Calculated properties

[r2SCAN on r2SCAN+rVV10 geometries] bare Ru(0001), surface Ru atom (bonded to 9 Ru, and to Cl of the adsorbate; level with the adsorbate-free surface's top heavy atom; one of 5 alike) beside the adsorbed product of the step SiH2Cl* → SiH2* + Cl* (earlier: SiH2Cl2 dissociates at its bond to Cl), coverage 0.99 per nm² (remark: two H had left the Si atom beforehand, which the equation doesn't show; the product may have lower forms): ground-state Bader charge of Ru = 0.08 e, net Bader charge of the core-ionized ruthenium atom, core-hole charge included = -0.20 e, highest minus lowest initial-state Ru 3d5/2 core-level shift (CLS) among like atoms = 0.12 eV
[r2SCAN on r2SCAN+rVV10 geometries] clean (110)-oriented RuAl surface, surface Ru atom (bonded to 6 Al and 4 Ru, and to Sn of the adsorbate; level with the adsorbate-free surface's top heavy atom) beside reacted Sn(NMe2)4 (split into C6H18N3Sn (on Al and Ru) and C2H6N (on Al and Ru)), coverage 1.00 × 10¹⁴ cm⁻² (remark: other products may be lower): ground-state Bader charge of Ru = -2.04 e, net Bader charge of the core-ionized ruthenium atom, core-hole charge included = -1.90 e
[DFT-r2SCAN] Ta2N in P-31m, Ru on N's site, the lowest of the inequivalent sites: q_Bader(Ru) = -1.54 e, μ(Ru) = 0.0 μB, relaxation volume = 16.0 Å³, minimum Ru-Ta distance = 2.29 Å
[DFT-r2SCAN] Ru interstitial in a-MgSiO3, charge state +4, averaged over the lowest-energy site in each cell (remark: a learned potential made the glass): QTAIM charge of Ru = 1.90 e, total magnetization = 2 μB
[r2SCAN on r2SCAN+rVV10 geometries] F-terminated m-HfO2(-111) (18.3 F nm⁻²), Ru atom (bonded to 4 O) of intact adsorbed RuO4, coverage 0.76 × 10¹⁴ cm⁻² (remark: the surface is metastable, as it has a lower form; a bond of the surface opens): ground-state Bader charge of Ru = 2.24 e
[DFT-r2SCAN] an extra Ru atom in amorphous LaAlO3, charge +2, mean over cells' lowest sites (remark: a learned potential made the glass): QTAIM charge of Ru = 1.02 e, total magnetization = 2 μB
[r2SCAN+rVV10] one Ru atom on free-standing pristine monolayer 1T-TiS2, where it lands: QTAIM charge of Ru = 0.35 e, Ru magnetic moment (Hirshfeld) = 1.40 μB, total magnetization = 2 μB, minimum Ru–S distance = 2.25 Å, minimum Ru–Ti distance = 2.77 Å
[DFT-r2SCAN] an extra Ru atom in amorphous Zn2SiO4, charge +3, mean over cells' lowest sites (remark: a learned potential made the glass): QTAIM charge of Ru = 1.58 e, total magnetization = 1 μB
[DFT-r2SCAN] Ti2AlN in #194, Ru diffusing interstitially: QTAIM (Bader) net atomic charge of Ru at the saddle point = -3.49 e, magnetic moment of Ru at the transition state = 0.0 μB, relaxation volume at the saddle point = 13.9 Å³, nearest ruthenium-aluminum distance at the transition state = 2.24 Å, nearest ruthenium-titanium distance at the transition state = 2.52 Å
[DFT-r2SCAN] Ir in #225, Ru on Ir's site at the intrinsic stacking fault on (111): Bader charge on Ru at the site closest to the fault plane = 0.37 e, d_min(Ru–X) at the site nearest the fault plane, X = any neighboring atom = 2.699 Å, Bader charge of Ru far from the fault = 0.38 e, shortest bond length of Ru in the bulk-like region away from the fault = 2.707 Å, relaxation volume Ω_rel in the bulk-like region distant from the fault = -0.8 Å³
[DFT-r2SCAN] Mo2N in #141, Ru diffusion via vacancies, substitutional on the Mo site, paired with V_Mo: net atomic charge of Ru from Bader analysis, lowest-energy state = -0.58 e, magnetic moment of Ru in the lowest-energy state = 0.0 μB, ΔV_rel (ground state) = -3.2 Å³, d_min(Ru-N) in the lowest-energy configuration = 2.09 Å
[DFT-r2SCAN] TiSi2 in #70, Ru diffusion via vacancies, substitutional on the Ti site, paired with V_Ti, lattice parameters a < b < c: net atomic charge of Ru from Bader analysis, lowest-energy state = -0.71 e, magnetic moment of Ru in the lowest-energy state = 0.0 μB, ΔV_rel (ground state) = -9.6 Å³, d_min(Ru-Si) in the lowest-energy configuration = 2.50 Å, d_min(Ru-Ti) in the lowest-energy configuration = 3.19 Å
[DFT-r2SCAN] Ta4N3 in #139, Ru diffusion via vacancies, ordered-alloy cell, substitutional defect at Ta as a complex with a Ta monovacancy: net atomic charge of Ru from Bader analysis, lowest-energy state = -0.52 e, magnetic moment of Ru in the lowest-energy state = 0.0 μB, ΔV_rel (ground state) = -0.8 Å³, d_min(Ru-N) in the lowest-energy configuration = 2.47 Å, d_min(Ru-Ta) in the lowest-energy configuration = 2.54 Å
[DFT-r2SCAN] amorphous SiO2 between Ru(0001) electrodes with 1.1 more O per nm², Ru atom (bonded to 11 Ru at 2.55 to 2.75 Å; 2.6 Å from the defect's centre; 2.1 Å into the electrode from the electrode's outer plane) at a Ru vacancy (4.2 Å into the electrode from the electrode's outer plane) in a stack (remark: one small model of the interface): ground-state Bader charge of Ru = 0.07 e
[DFT-r2SCAN] amorphous HfO2 between Ru(0001) electrodes, Ru atom (bonded to 9 Ru at 2.54 to 2.75 Å and 1 Hf at 2.69 Å; in the electrode's outer plane) in a stack (remark: one small model of the interface; the stack has a lower, rebuilt form): ground-state Bader charge of Ru = -0.37 e